Computed values

Within rev-vdW-DF2, the elementary step C5H6* → C5H5* + H* on the Al/Rh-terminated (110) surface of RhAl (remark: this method missed its lab check) is found to have an intrinsic activation energy of the surface step, from the adsorbed reactant of 0.92 eV and a transition-state energy relative to the gas-phase reactant of -0.75 eV.
Substitutional Re on the Zr site in zirconia (ZrO2) (space group Pca2_1, #29) was studied in G0W0 from r2SCAN + r2SCAN relaxation energies (remark: spin-orbit coupling matters here, and is left out; less sure for a partly filled d or f shell; the host's gap may be too narrow; not converged with the cell's size; not checked against measurements), where its (3+/2+) thermodynamic transition level above the valence band edge equals 1.59 eV.